Computed values

| Compound | Symmetry | Case | Functional | Net magnetic moment [μB/atom] | measured |
|---|---|---|---|---|---|
| V2CoNi2Si4 | P3m1 | - | GGA-PBEsol | 0.16 | - |
| CuCo$_2$Nb | I4/mmm | lattice fixed to that of MoCo$_2$Cu | r²SCAN | 0.00 | - |
| Pd$_5$MnAs | P4/mmm | ++− spin pattern | GGA-PBEsol | 0.20 | - |
| L12 PtNi3 | Pm-3m | +3% uniaxial strain along [110] | optB86b-vdW | 0.57 | unstrained PtNi3 (Cu3Au type (L1_2), ordered, Pm-3m): saturation moment per atom 0.38 μB (annealed, ordered; extrapolated to 0 K) |